DFT results

monoclinic ordered NbAs0.25P0.75 [C2, #5], -2% uniaxial strain parallel to [010] by MACE-MPA-0 (machine-learned potential) => volume per atom 15.9 Å^3/atom
monoclinic HfGeSi4N8 [Pm, #6] by GFN1-xTB (tight binding) => volume per atom 12.2 Å^3/atom
tetragonal Ga3NAs2 [I-4m2, #119] by PBE+D3(BJ) => volume per atom 19.0 Å^3/atom
In3GaTeSe3 [P3m1], -1.2% biaxial strain in the (0001) plane by PBE+D3(BJ) => volume per atom 29.0 Å^3/atom